DFT results

DFT (r2SCAN) run on ordered Sn0.25Ge0.75 in I-42d, No. 122, (110) surface, d_slab = 6.3 Å, hydrogen termination finished: distance between the film's outermost nuclei other than H = 4.262 Å, shortest distance between two atoms other than H = 2.433 Å
DFT (r2SCAN) run on ordered Si0.5Ge0.25Sn0.25 in Ama2, No. 40, (100) surface, d_slab = 8.0 Å, hydrogen termination finished: distance between the film's outermost nuclei other than H = 6.740 Å, shortest distance between two atoms other than H = 2.384 Å
hybrid DFT (HSE06) run on GeSi3 in Pmmn, (001) surface, 21.9 Å film, hydrogen-capped finished: distance between the film's outermost nuclei other than H = 20.52 Å, shortest distance between two atoms other than H = 2.344 Å
DFT (r2SCAN) run on ordered Sn0.5Ge0.25Si0.25 in P21/m, No. 11, (001) surface, d_slab = 20.9 Å, hydrogen termination finished: distance between the film's outermost nuclei other than H = 18.33 Å, shortest distance between two atoms other than H = 2.388 Å
hybrid DFT (HSE06) run on ordered Si0.5Ge0.5 in Pmma, No. 51, (100) surface, d_slab = 7.8 Å, hydrogen termination finished: distance between the film's outermost nuclei other than H = 5.907 Å, shortest distance between two atoms other than H = 2.349 Å
hybrid DFT (HSE06) run on Ge5Si in C2/m, (110) surface, 7.6 Å film, hydrogen-capped finished: distance between the film's outermost nuclei other than H = 7.067 Å, shortest distance between two atoms other than H = 2.386 Å
hybrid DFT (HSE06) run on Si in C2/m, No. 12, (110) surface, d_slab = 10.8 Å, hydrogen termination finished: distance between the film's outermost nuclei other than H = 10.35 Å, shortest distance between two atoms other than H = 2.331 Å
DFT (r2SCAN) run on SnGe in P63/mmc, (0001) surface, 14.1 Å film, hydrogen-capped finished: distance between the film's outermost nuclei other than H = 11.22 Å, shortest distance between two atoms other than H = 2.450 Å
DFT (r2SCAN) run on Ge3Si2C in I-4m2, (100) surface, 3.7 Å film, hydrogen-capped finished: distance between the film's outermost nuclei other than H = 2.729 Å, shortest distance between two atoms other than H = 1.974 Å
hybrid DFT (HSE06) run on ordered Si0.5Sn0.5 in P4322, No. 95, (001) surface, d_slab = 5.9 Å, hydrogen termination finished: distance between the film's outermost nuclei other than H = 4.581 Å, shortest distance between two atoms other than H = 2.339 Å
hybrid DFT (HSE06) run on SnGe4Si in Cm, No. 8, (010) surface, d_slab = 6.1 Å, hydrogen termination finished: distance between the film's outermost nuclei other than H = 4.173 Å, shortest distance between two atoms other than H = 2.392 Å
hybrid DFT (HSE06) run on ordered Ge0.75Si0.25 in P21/m, No. 11, (001) surface, d_slab = 13.0 Å, hydrogen termination finished: distance between the film's outermost nuclei other than H = 10.50 Å, shortest distance between two atoms other than H = 2.390 Å